Computed values

According to r²SCAN, Sn on the Ni site at the coincidence interface between NiAl(110) and O-terminated α-quartz SiO2(0001) (substitution at the most open Ni site, coverage one solute per 1.74 nm², 15 and 8 surface cells matched, relative rotation 30°, SiO2 strained 2.9% and 0.8%) (remark: not checked against measurements; an idealized interface, with no sites tried inside the SiO2; the partner has distorted) has an E_seg relative to a substitutional site in bulk NiAl (negative if bound) of -3.25 eV.
According to GGA-PBEsol, Cu substituting for Ni at the coincidence interface of NiAl(110) with Ta-terminated WC-type TaN(0001) (one solute atom per 1.51 nm², matched at 13:20 surface cells, rotated by 16.1°, TaN strained by 1.5% and -0.6%) (remark: not checked against measurements; an idealized interface, with no sites tried inside the TaN) has a solute segregation energy to the energetically preferred site from a substitutional site in bulk NiAl (negative if bound) of -0.20 eV.
At the r²SCAN level, Ta on an Al site at the Σ9 (221)[1-10] symmetric tilt grain boundary of CsCl-structured NiAl (most compressed Al substitutional site, solute coverage 1/0.74 nm⁻²) (remark: not checked against measurements) shows an E_seg relative to a substitutional site in bulk NiAl (negative if bound) of -0.51 eV.
According to GGA-PBEsol, Cu on Al sites at the coincidence-matched interface of N-terminated wurtzite AlN(000-1) with NiAl(110) (one impurity atom per 0.93 nm², near-coincidence match of 8:11 surface cells, in-plane rotation 12.4°, misfit accommodated by straining AlN 3.7% and -2.7%) (remark: not checked against measurements; an idealized interface, with no sites tried inside the AlN) has a solute segregation energy to the energetically preferred site from a substitutional site in bulk NiAl (negative if bound) of -0.29 eV.